We ran MACE-MPA-0 (machine-learned potential) on K2TaNbO6 (P4/mmm) and found that its energy per atom referenced to the Cm structure is 4.25 meV/atom.